DFT results

AuS (space group Fm-3m); TPSS (remark: doubtful: it includes the strain energy of another functional's geometry); total-energy difference E − E_P21/c 204.5 meV/atom